DFT results

WC run on VPt3 (Pm-3m), -0.5% biaxial strain in the (111) plane finished: density of states within about 0.2 eV of the Fermi level = 1.122 states/eV per atom, spin polarisation near the Fermi level = 72.45 %, largest spin moment on one atom = 1.417 μB; vs experiment: unstrained VPt3 (phase not stated): ordered moment 1 μB (for V, 1.7 K, atomically ordered)
LDA run on alpha-titanium, +2.25% uniaxial deformation along [0001] finished: density of states within about 0.2 eV of the Fermi level = 1.074 states/eV per atom, mean Fermi velocity = 2.739 10⁵ m/s, energy relative to the unstrained cell = 3.521 meV/atom, uniaxial stress, positive in tension = 2.924 GPa
rSCAN run on Zn5In3 (P3m1, #156) finished: density of states within about 0.2 eV of the Fermi level = 0.359 states/eV per atom
PBE+D3(BJ) run on GaAlCO (P3m1, #156), +3.6% uniaxial deformation along [0001] finished: density of states within about 0.2 eV of the Fermi level = 0.093 states/eV per atom
rVV10 run on Sr2CoWS6 (Fm-3m, #225), at p = 2 GPa (remark: doubtful) finished: density of states within about 0.2 eV of the Fermi level = 0.365 states/eV per atom, spin polarisation near the Fermi level = 16.39 %
PBE run on SrGa2Al2 (Imm2, #44) finished: density of states within about 0.2 eV of the Fermi level = 0.227 states/eV per atom
PBEsol run on CuBiO2 (P4mm, #99), at p = 8 GPa finished: density of states within about 0.2 eV of the Fermi level = 0.165 states/eV per atom, mean Fermi velocity = 5.609 10⁵ m/s
PBE run on La2RuVO6 (P4/mmm, #123) finished: density of states within about 0.2 eV of the Fermi level = 0.480 states/eV per atom, spin polarisation near the Fermi level = 68.53 %, largest spin moment on one atom = 1.023 μB
r²SCAN run on Cu7Zn (P2/m), -3% uniaxial strain along [100], other dimensions held finished: density of states within about 0.2 eV of the Fermi level = 0.303 states/eV per atom
GFN1-xTB (tight binding) run on ordered Sn0.125Ge0.625Si0.25 (R3m, #160), +0.75% (0001) biaxial strain finished: density of states within about 0.2 eV of the Fermi level = 0.055 states/eV per atom, energy relative to the unstrained cell = 1.041 meV/atom, mean in-plane stress, positive in tension = 0.934 GPa
GFN1-xTB (tight binding) run on Nb2CrSe4 (C2/m, #12) finished: density of states within about 0.2 eV of the Fermi level = 1.731 states/eV per atom
PBEsol run on FeNi3B2 (Fmm2, #42), +2% uniaxial deformation along [010] (remark: not the ground state) finished: density of states within about 0.2 eV of the Fermi level = 0.801 states/eV per atom, spin polarisation near the Fermi level = -27.99 %, largest spin moment on one atom = 1.782 μB, energy relative to the unstrained cell = 3.336 meV/atom, uniaxial stress, positive in tension = 6.142 GPa
LDA (VWN) run on Pd (Fm-3m) finished: density of states within about 0.2 eV of the Fermi level = 2.122 states/eV per atom, mean Fermi velocity = 2.986 10⁵ m/s
SCAN run on RhAl (Pm-3m), on the lattice of RhIn finished: density of states within about 0.2 eV of the Fermi level = 0.372 states/eV per atom, mean Fermi velocity = 3.980 10⁵ m/s
PBE run on TiCo2Hg (Fm-3m, #225) (remark: doubtful) finished: density of states within about 0.2 eV of the Fermi level = 0.405 states/eV per atom
PBEsol run on PbCdTe2 (P4/mmm, #123), at p = 1.5 GPa finished: density of states within about 0.2 eV of the Fermi level = 0.223 states/eV per atom, mean Fermi velocity = 6.126 10⁵ m/s
PW91 run on ZrPd5 (F-43m, #216) finished: density of states within about 0.2 eV of the Fermi level = 0.726 states/eV per atom
PBE run on Pt6GeSi2 (P-62m, #189), +2% biaxial (0001) strain at constant perpendicular cell length finished: density of states within about 0.2 eV of the Fermi level = 0.225 states/eV per atom, mean in-plane stress, positive in tension = 6.956 GPa
PBE run on CoNiAl2 (P4/mmm, #123) finished: density of states within about 0.2 eV of the Fermi level = 0.569 states/eV per atom, mean Fermi velocity = 3.787 10⁵ m/s
PBEsol run on NbW5 (Cmmm, #65) finished: density of states within about 0.2 eV of the Fermi level = 0.418 states/eV per atom, shear modulus (Hill average) = 138.0 GPa, Young's modulus (Hill average) = 358.4 GPa
PBE run on Re3B (Cmcm, #63), -1.5% (001) biaxial strain finished: density of states within about 0.2 eV of the Fermi level = 0.563 states/eV per atom
PBEsol run on TiTaC2 (C2/m, #12) finished: density of states within about 0.2 eV of the Fermi level = 0.288 states/eV per atom
PBE run on ordered EuSe0.5Te0.5 (R-3m, #166), -1.6% (0001) biaxial strain (remark: doubtful) finished: density of states within about 0.2 eV of the Fermi level = 0.650 states/eV per atom, spin polarisation near the Fermi level = 85.16 %
r²SCAN run on TaTi2Al6 (C222, #21), at p = 10 GPa (remark: doubtful: the average over energy may be far from the value at the Fermi level itself, and can even change the other way) finished: density of states within about 0.2 eV of the Fermi level = 0.982 states/eV per atom